Computed values

As1 Cl6 Cu1 Tl2 (Fm3̄m) / r²SCAN shifted to the HSE06 gap / α_dir(589 nm): 0.00 per μm / η_max of an ideal 0.5 μm thick solar cell (direct transitions only): 3.9 %
NaCaAs (Pnma) / r²SCAN + SOC / spin-orbit-induced spin splitting in the valence band: 0.00 meV / k-linear spin-splitting coefficient of the valence band: 0.00 eV Å / spin splitting of the conduction band: 0.00 meV / spin-splitting parameter α of the conduction band: 0.00 eV Å
C1 P3 S3 Y8 (R3̄m) / r2SCAN / Vzz(C): -0.16 ×10²¹ V/m² / electric field gradient asymmetry η at the carbon nucleus: 0.00 / Vzz(P): -0.77 ×10²¹ V/m² / electric field gradient asymmetry η at the phosphorus nucleus: 0.53 / Vzz(S): -0.84 ×10²¹ V/m² / electric field gradient asymmetry η at the sulfur nucleus: 0.47
N6 Na3 Pu1 Th2 (C2/m) / r2SCAN / opposite-spin valence band edge below the VBM: 0.13 eV / opposite-spin conduction band edge above the CBM: 0.26 eV